Computed values

formula & space group & system & theory & remark & result \\
\hline
monoclinic MoO$_2$Cl$_2$ & Cc, no. 9 & isolated sheet, 2L & r2SCAN+rVV10 & - & cleavage energy 0.2 J/m2 \\
tetragonal Na$_2$TlPS$_4$(100) slab & I$\bar{4}$2m, no. 121 & film thickness 14.1 Å & LDA & doubtful: it includes the strain energy of another functional's geometry & surface energy per unit area 0.3 J/m2 \\
W2NiIr3Co2 & Pm & - & HSE06 & doubtful: the cells may be in different spin or electronic states, so their differences needn't come from the stated change & average volume per atom 13 A^3/atom \\
BeHg4Te5 & Cm & (010) surface, 6.7 Å film & HSEsol & - & computed smallest direct gap 1.583 eV \\
monoclinic Mg$_4$Al$_3$GaS$_{10}$ & Cm, no. 8 & - & r2SCAN+D3(BJ) & - & harmonic mean of the directional hole effective masses 0.858 m_e; mixing enthalpy with respect to P$\bar{3}$m1 Mg$_2$Ga$_2$S$_5$ and P$\bar{3}$m1 Mg$_2$Al$_2$S$_5$ 0.166 meV/atom \\
cubic MgLaYAl & F$\bar{4}$3m, no. 216 & - & r2SCAN & - & cell parameter a 7.562 Å; crystallographic density D$_x$ 4.287 g/cm^3; average nearest-neighbor distance 3.274 Å; minimum interatomic distance 3.274 Å \\
hexagonal Ga2S3 & P61 & I substituting for S (site 3 of 3), 1 in 18 & SevenNet-0 (machine-learned potential) & - & substitution energy 0.3 eV \\
monoclinic InGa$_3$TeSe$_3$ & Cm, no. 8 & isolated sheet, 2L & SCAN+rVV10 & doubtful & ionization potential (IP) 5.5 eV \\